Simulation summary

1. wurtzite GaN with Mg on 8.33% of the cation sites and Si on 8.33% of the cation sites, (0001) film at 0% biaxial strain, one quasi-random Ga40Mg4Si4N48 cell, single domain: DFT-LDA (remark: not checked against measurements) piezoelectric constant e33 0.85 C/m², piezoelectric constant e31 -0.48 C/m², piezoelectric constant e15 -0.33 C/m², piezoelectric constant e31,f of a clamped film -0.70 C/m²
2. gaseous PFBr, name: bromofluorophosphorus: ωB97X-D3(BJ) Hirshfeld charge on the P atom 0.20 e, Hirshfeld charge on the F atom -0.13 e, Hirshfeld charge on the Br atom -0.07 e, Hirshfeld spin population on the P atom 0.79, Hirshfeld spin population on the F atom 0.09, Hirshfeld spin population on the Br atom 0.12
3. an O vacancy near the interface of amorphous Al2O3 on amorphous InGaZnO4, 5.1 Å into the amorphous Al2O3 from interface 2, at a site bonded to 3 Al, Fermi level at the VBM of amorphous InGaZnO4, against O2 molecules: r2SCAN meta-GGA (remark: one site in one model; includes a wider rearrangement of the stack; not converged with the cell's size; a lower structure may be missing; not checked against measurements) formation energy (charge +2) -0.06 eV
4. orthorhombic Al<sub>3</sub>Ni<sub>2</sub>La<sub>5</sub> (space group Cmcm), structure optimized with r2SCAN, axes chosen so that a > c > b: LAK ballistic conductance per area (across the (001) plane) 0.291 ×10¹⁵ S/m², ballistic conductance per area (across the (100) plane) 0.244 ×10¹⁵ S/m², ballistic conductance per area (across the (010) plane) 0.232 ×10¹⁵ S/m², ballistic conductance per area (across the (110) plane) 0.239 ×10¹⁵ S/m², ballistic conductance per area (across the (101) plane) 0.286 ×10¹⁵ S/m², ballistic conductance per area (across the (011) plane) 0.249 ×10¹⁵ S/m²
5. CoCp2 adsorbed on Ru(0001), with a full layer of H in fcc hollows, non-dissociative adsorption, θ = 0.99 nm⁻²: r2SCAN+rVV10 net Bader charge on the adsorbate 0.50 e, work function change on adsorption -2.49 eV, magnitude of the adsorbate's Hirshfeld spin moment 0.40 μB
6. amorphous AlN with one added Mg atom, midgap Fermi level: DD-PBE0 on r2SCAN geometries (remark: not checked against measurements; a learned potential made the glass) most stable charge state 2 e
7. amorphous hydrogenated silicon carbide (a-SiC:H) containing 42 at.% hydrogen (Si<sub>40</sub>C<sub>44</sub>H<sub>60</sub> model), one NH3 molecule, bottleneck of one cell, d(center–nearest atom) = 1.47 Å in the unperturbed host, guest–host d<sub>min</sub> = 1.69 Å for H···H: rev-vdW-DF2 on r2SCAN+rVV10 geometries (remark: not checked against measurements; the glass is a bond-switching model; a lower path may be missing) barrier to permeation (highest point of the easiest path through the glass, relative to the free gas) 1.01 eV, barrier to diffusion (highest point of the easiest path through the glass, relative to the lowest site) 1.24 eV
8. cubic diamond (C), substitutional S impurity (S<sub>C</sub>), charge state +1, 1 unpaired electron: r2SCAN meta-GGA displacement of S from the lattice site 0.15 Å
9. multilayer WSe<sub>2</sub> (N = 4, layer sequence AbA CaC AcA CaC), stacking sequence read from the bottom up, capital letters denote anions: DFT-LDA (remark: not checked against measurements) mean electrostatic potential at layer 2's atoms minus layer 1's (from the bottom) 76.5 mV, mean electrostatic potential at layer 3's atoms minus layer 2's (from the bottom) 1.1 mV, mean electrostatic potential at layer 4's atoms minus layer 3's (from the bottom) -13.2 mV
10. reaction Ti(NH2)CpCl2* → Ti(HCl)Cp(NH)Cl* on N/Ti-terminated TiN(100): harmonic transition-state theory on optB88-vdW//rev-vdW-DF2 (remark: the same calculation in rev-vdW-DF2 missed its lab check on barriers; no saddle, and the path may rise further) log10 of the forward rate constant in s⁻¹ (200 °C) -28.4, log10 of the forward rate constant in s⁻¹ (300 °C) -20.5, log10 of the forward rate constant in s⁻¹ (400 °C) -14.9
11. low-density a-InGaZnO<sub>4</sub> model with ρ = 4.75 g·cm⁻³, Ga atom (bonded to 4 O; 3.02 Å from the defect) at an O vacancy (charge 0; the missing O was bonded to 2 In and 1 Zn; nearest metals Zn at 1.6 Å, In at 1.9 Å, In at 2.5 Å, Ga at 3.0 Å and Ga at 3.5 Å): r2SCAN meta-GGA (remark: not checked against measurements; a learned potential made the glass; with the core hole its sign may differ) initial-state Ga 1s binding-energy shift (relative to its element's mean in the defect-free film) 0.31 eV, initial-state Ga 1s binding-energy shift (relative to the same atom without the defect) -0.03 eV
12. tetragonal perovskite TiBaO<sub>3</sub>, Na on the Ti site (Na<sub>Ti</sub>), μ<sub>i</sub> = μ<sub>i</sub>(pure element) for every species: HSE06 hybrid DFT (remark: the perfect host is probably unstable at 0 K; a hybrid suits this metal reservoir poorly; not checked against measurements) formation energy with Fermi level in mid gap 6.81 eV, most stable charge with Fermi level in mid gap -3 e, formation energy with Fermi level at valence band top (charge +1) 10.25 eV, formation energy with Fermi level at valence band top (charge 0) 10.30 eV, formation energy with Fermi level at valence band top (charge -3) 11.86 eV
13. β-Si<sub>3</sub>N<sub>4</sub>, O interstitial (O<sub>i</sub>), charge +1, spin 1/2, about C1 symmetry, nucleus: Si with 1 O at 1.66 Å and 3 N at 1.68 to 1.70 Å, 2.73 Å from the atom with the most spin: DD-PBE0 on HSE06 geometries net spin on the atom (in its Voronoi cell) 0.014 electrons
14. film of Hf<sub>0.5</sub>Zr<sub>0.5</sub>O<sub>2</sub> on SiO<sub>2</sub>-covered Si(001), O atom (bonded to 1 Si at 1.62 Å and 2 Hf at 2.08 to 2.28 Å; 0.5 Å into the amorphous SiO2 from the SiO2/Hf0.5Zr0.5O2 interface nearest the channel's lower face) in a stack: HSE06 hybrid DFT (remark: one small model of the interface) intrinsic-atomic-orbital (IAO) charge of O (ground state) -0.85 e
15. free-standing α-Al<sub>2</sub>O<sub>3</sub>(01-12) thin film (corundum, R-3c, 8 cation layers), Miller indices refer to a 4.8 × 4.8 × 13.0 Å cell, 1 O per 24 Å² cell on each surface replaced by 2 F each: r2SCAN+rVV10 (remark: not checked against measurements) mean bond length of F bound to 1 cation (at the surface) 1.66 Å, mean Bader charge of F bound to 1 cation (at the surface) -0.85 e, mean bond length of F bound to 3 cations (at the surface) 1.96 Å, mean Bader charge of F bound to 3 cations (at the surface) -0.90 e, mean bond length of O bound to 3 cations (at the surface) 1.83 Å, mean Bader charge of O bound to 3 cations (at the surface) -1.63 e
16. 4H-SiC, W on the C site (W<sub>C</sub>), 4H, C h-site, q = 0, off-site relaxed W, akin to an interstitial plus adjacent vacancy: DFT (PBEsol) (remark: from a small supercell, whose images affect the defect strongly) distance from W to Si (the nearest Si among the neighbors of W and of its starting site) 2.23 Å, stretching force constant between W and Si (the nearest Si among the neighbors of W and of its starting site) 21.2 eV/Å², distance from W to Si (the 2nd to 3rd nearest Si among the neighbors of W and of its starting site) 2.24 Å, stretching force constant between W and Si (the 2nd to 3rd nearest Si among the neighbors of W and of its starting site) 18.0 eV/Å², distance from W to C (the 2 nearest C among the neighbors of W and of its starting site) 2.33 Å, stretching force constant between W and C (the 2 nearest C among the neighbors of W and of its starting site) 6.7 eV/Å²